Computed values

[PBEsol] SrCu2Ga [#166], wavelength: 633, thickness: 10: minimum plasma energy over polarizations = 2.99 eV, photon-energy span of the optically clear window above the lowest-lying plasmon mode = 0.00 eV, optical reflectance for 633 nm light = 65 %, negative of the ratio of the real to the imaginary part of the permittivity at 633 nm = 1.13, CIE 1976 lightness (L*) = 81, CIELAB a* = -3
[PBEsol+DMFT at 600 K with a fixed double counting, paramagnetic] γ′-Fe4N [#221], double counting: fixed, kelvin: 600: DMFT spectral gap in the paramagnetic state = 0.0 eV, maximum single-axis long-lived local moment of the paramagnetic phase from DMFT = 2.7 μB, largest equal-time local moment along one axis in DMFT = 2.90 μB
[PBEsol] Ta7Ga [#200]: formation energy from the elements = -0.1 eV atom⁻¹
[PBEsol] SrNi2GeSi [#107]: square-wire resistivity ρ (w = 8 nm, T = 300 K) = 34.1 micro-ohm cm
[HSE06+D3] In3AsSe3 [#160]: calculated bandgap = 0.2 eV
[r2SCAN+rVV10] SrGa2Se4 [#97]: mean atomic volume = 26 Å³ per atom
[HSE06] BiI2Br [#62]: calculated minimum direct band gap = 2.46 eV
[r2SCAN] Sr3YbS4 [Pm-3m]: formation energy from the elements = -2.4 eV atom⁻¹
[HSE06] Lu2Ag2CdSe5 [C2/m]: calculated bandgap = 1.4 eV
[r2SCAN] Ag3Ir(CN)6 [#1], no spin: mean atomic volume = 21 Å³ per atom
[r2SCAN+rVV10] KBCN [#9]: calculated minimum direct band gap = 0.28 eV
[r2SCAN+rVV10, harmonic] BaAlGe [#194]: min. optical phonon freq. at Γ (DFT-r2SCAN, neg. if imag.) = 52 cm^-1, r2SCAN maximum zone-center phonon frequency without the nonanalytic correction = 351 cm^-1, r2SCAN frequency of the softest cell-doubling mode (imaginary shown as negative) = 44 cm^-1, frequency of the most unstable phonon mode from r2SCAN (negative, or 0 if all modes are stable) = 0 cm^-1, highest lattice vibrational frequency from the r2SCAN meta-GGA = 351 cm^-1, average phonon frequency ⟨ω⟩ calculated with r2SCAN = 151 cm^-1
[r2SCAN+rVV10] SrAs2 [#11]: negative of the ratio of the real to the imaginary part of the permittivity at 633 nm = 0.00, optical reflectance for 633 nm light = 38 %, visible light transmission (VLT) at 10 nm film thickness = 39 %, 633 nm reflectivity contrast between light polarizations = 14 points
[r2SCAN, from the optical spectrum] LiPt4Ga8 [#221]: Drude plasma energy ħω_p = 7.90 eV
[r2SCAN+rVV10] RbMgSF [#63]: mean atomic volume = 23 Å³ per atom
[DD-r2SCANH with spin-orbit coupling] AgScSe2 [#164]: calculated bandgap = 1.3 eV
[r2SCAN] matlockite-type YOCl: r2SCAN-calculated ε_inf = 3.97
[phonons alone in PBEsol, at 300 K] Li2Tl [#63]: electron MFP at 300 K = 8.3 nm
[r2SCAN+rVV10] Rb3Ta2NCl10 [#139]: formation energy from the elements = -1.9 eV atom⁻¹
[r2SCAN+rVV10] HgAsS3 [P-1] (remark: without LO-TO splitting): highest phonon wavenumber at q = 0 (without LO–TO splitting) = 492 cm^-1
[PBEsol] ScTaRu2 [Fm-3m]: D_calc = 11.44 g/cm3, DOS(E_F) = 0.11 per eV per atom
[G0W0 from r2SCAN] NaCaTi2SiO6(PO4) [#5]: smallest direct energy gap from single-shot GW with r²SCAN orbitals and eigenvalues = 5.43 eV, energy difference between the lowest direct and fundamental quasiparticle gaps (G₀W₀, r²SCAN starting point) = 0.06 eV
[r2SCAN] CeCoPt4Si [#123]: D_calc = 14.71 g/cm3, E_coh = 5.86 eV atom⁻¹, DOS(E_F) = 0.395 per eV per atom
[r2SCAN] KN3 [#12]: D_calc = 2.02 g/cm3, E_coh = 3.97 eV atom⁻¹ [experimental value: KN3 (I4/mcm): density 2.04 g/cm³ (293 K)]
[r2SCAN+rVV10] LiSb2O3I [#150]: ω_max(Γ) without LO-TO splitting = 696 cm^-1, position of the strongest Raman peak between 120 and 400 cm⁻¹ = 206 cm^-1, Raman efficiency of the most intense line between 120 and 400 cm⁻¹ = 1118.7 10⁻⁹ per cm and steradian, total Raman dS/dΩ (non-LO modes, 120–400 cm⁻¹) = 2699.3 10⁻⁹ per cm and steradian, area of the most intense Raman band in the 120–400 cm⁻¹ range as a percentage of the full-spectrum area = 34 %
[r2SCAN] NiPtInSb [#156]: D_calc = 10.89 g/cm3, decomposition energy ΔE_d (compound minus competing phases) = 21 meV/atom, E_coh = 4.24 eV atom⁻¹, DOS(E_F) = 0.43 per eV per atom
[r2SCAN] Nd2Ti2O7 [#14] (remark: without LO-TO splitting): highest phonon wavenumber at q = 0 (without LO–TO splitting) = 803 cm^-1
[HSE06] SmSI [#59] (remark: 4f levels left out): calculated minimum direct band gap = 3.54 eV
[r2SCAN] Rb2K5MgSn [#187]: mean atomic volume = 69 Å³ per atom
[r2SCAN] In3TaF6 [#2], wavelength: 633, thickness: 10: CIELAB a* = 0.00, b* color value (+ yellow, − blue) = -2, C*_ab = 2, solar-weighted absorptance of a planar surface = 42 %, visible light transmission (VLT) at 10 nm film thickness = 50 %, width of the hyperbolic energy window = 0.68 eV
[r2SCAN] TiTaH4 [#123]: ω_max(Γ) without LO-TO splitting = 1399 cm^-1, wavenumber of the softest optical phonon = 177 cm^-1, vibrational frequency of hydrogen moving in phase with its own copies = 1260 cm^-1
[r2SCAN] Nb5Pd4P4 [#87]: square root of the Fermi-surface average of v_F² = 3.07 10⁵ m/s